rev-vdW-DF2 gives the Mo(NH2)I2 adsorbate on the mixed molybdenum/nitrogen termination of beta-Mo2N(001) (remark: the program warned about an electronic state) a length of the N–H bond in the adsorbed state of 1.02 Å.